Simulation summary

* wurtzite GaN [#186], complex formed by a Fe substitutional on Ga and a P substitutional on N, energetically preferred configuration in each charge state: r2SCAN (remark: not checked against measurements) Ω_rel at q = 0 14.5 Å3, formation energy sensitivity to equibiaxial tensile strain in the (001) plane for the defect with charge 0, ∂E_form/∂ε -290 meV/%, strain derivative of the defect formation energy under uniaxial tension along [100], charge state 0 -98 meV/%
* bare Ti(0001) surface, ordered monolayer of the carboxylic acid C11H5F17O2 (R-COOH → RCOO* + ½ H2, R = 1H,1H,2H,2H-perfluorodecyl), 3.37 × 10¹⁴ molecules/cm², 1 per cell: rev-vdW-DF2 (remark: not checked against measurements; r2SCAN+rVV10's magnetism here may be an artefact; a carboxylate has bent over, and binds through its carbon too; without spin, though the layer may be magnetic) average reaction energy per adsorbate (uncoated surface and gas as reference, negative = favourable) -5.61 eV, energy change per unit area on reaction of the gas with the uncoated surface (negative if energy is released) -18.9 eV/nm²